First-principles data

- CoMnScSbO6 (R3): HSE06 computed E_g^dir 3.29 eV, computed band gap with SOC 3.25 eV
- chromium trioxide (CrO₃) (No. 40): HSE06 computed E_g^dir 3.49 eV [experimental value: band gap 2.0 eV]
- Bi1 K1 Mg2 Se1 (No. 62): HSE06+D3 computed E_g^dir 1.65 eV, computed band gap with SOC 1.19 eV, volumetric mass density 4.75 g/cm³, energy relative to competing phases 62 meV/atom
- SrTcO3 (Pnma): HSE06 computed E_g^dir 2.71 eV
- Ca1 O8 Tc2 (No. 164): HSE06 computed E_g^dir 4.85 eV, computed band gap with SOC 4.78 eV
- Al1 F6 H2 Li5 (No. 212): HSE06 computed E_g^dir 6.77 eV
- Ca1 H2 O4 Sr1 (No. 10): HSE06 computed E_g^dir 4.80 eV, computed band gap with SOC 4.79 eV
- Na4P2S6 (C2/m): HSE06 computed E_g^dir 4.20 eV
- Ca4 Mg2 S3 Sb2 (No. 164): HSE06 computed E_g^dir 2.15 eV, computed band gap with SOC 1.18 eV
- ordered Cd₀.₈Zn₀.₂S (No. 156): HSE06 computed E_g^dir 2.26 eV, computed band gap with SOC 2.23 eV
- Bi2GeI2 (R-3m): HSE06+D3 computed E_g^dir 0.36 eV, computed band gap with SOC 0.00 eV, volumetric mass density 7.20 g/cm³, energy relative to competing phases 122 meV/atom
- Fr1 Rb1 S1 (No. 62): HSE06 computed E_g^dir 2.82 eV, computed band gap with SOC 2.80 eV
- Ga1 S15 Se3 Ta1 W8 (No. 156): HSE06 computed E_g^dir 1.99 eV
- Bi2 O7 Sr2 (No. 74): HSE06 computed E_g^dir 1.80 eV, computed band gap with SOC 1.71 eV
- Mg1 O5 Pb4 (No. 82): HSE06 computed E_g^dir 0.88 eV
- La1 Mg1 O4 Y1 (No. 62): HSE06 computed E_g^dir 3.79 eV, computed band gap with SOC 3.78 eV
- Ga2 Mo3 Te6 W3 (No. 174): HSE06 computed E_g^dir 0.53 eV
- As2 Cs2 Ga1 Na1 (No. 72): HSE06+D3 computed E_g^dir 2.06 eV, computed band gap with SOC 1.88 eV, volumetric mass density 4.85 g/cm³, energy relative to competing phases -77 meV/atom
- Be1 Cu2 Ge1 S4 (No. 121): HSE06 computed E_g^dir 1.62 eV, computed band gap with SOC 1.53 eV
- Hf1 O4 Th1 (No. 115): HSE06 computed E_g^dir 4.97 eV
- Ga2SiTe (I-42d): HSE06 computed E_g^dir 1.55 eV, computed band gap with SOC 1.26 eV
- Li6 Na1 O20 Rb1 Si8 (No. 12): HSE06 computed E_g^dir 6.11 eV
- B1 Cs3 S3 (No. 167): HSE06 computed E_g^dir 3.16 eV, computed band gap with SOC 3.15 eV
- CsGa4O(OH)3F8 (P1): HSE06 computed E_g^dir 5.51 eV, computed band gap with SOC 5.51 eV
- Cu1 Ga3 O5 (No. 12): r2SCAN+U+rVV10 computed E_g^dir 1.63 eV
- La2FeGaO6 (P21/c): HSE06 computed E_g^dir 3.70 eV, volumetric mass density 6.93 g/cm³, energy relative to competing phases 10 meV/atom
- Ge2 K1 P3 Si1 (No. 26): HSE06 computed E_g^dir 2.20 eV, computed band gap with SOC 2.19 eV
- Ga1 Gd1 Ge6 In10 Te36 (No. 1): HSE06 computed E_g^dir 1.28 eV
- Na5InTe3 (P21/c): HSE06 computed E_g^dir 2.40 eV, computed band gap with SOC 2.28 eV
- Sr2CoTaO6 (Fm-3m): HSE06 computed E_g^dir 3.99 eV, computed band gap with SOC 3.96 eV
- Cd1 Ga1 Li1 O3 (No. 166): r2SCAN+rVV10 computed E_g^dir 2.21 eV
- Be4 S5 Se1 Zn2 (No. 1): HSE06 computed E_g^dir 4.08 eV